Simulation summary

## corundum (Al2O3), substitutional Ca impurity at the Al site complexed with a substitutional Ca impurity at the Al site, charge -1, spin 1/2, about C1 symmetry, nucleus: Ca with 6 O at 2.08 to 2.34 Å, part of the defect, 2.12 Å from the atom with the most spin
PBEsol on HSE06 geometries results
eQV_zz/h for ⁴³Ca: -4.78 MHz
local spin population from Voronoi analysis: 0.018 electrons